With HSE06, we obtain for Y3BiMo4N12 in C2 (remark: doubtful: it includes the strain energy of another functional's geometry) an E_mix (ref. YMoN3 and BiMoN3, both C2/c) of 15.59 meV per atom.

Calculations on the (010) surface of ZnVO3 in Cmcm (5.1 Å film) with PBEsol yield an electron affinity of 4.8 eV.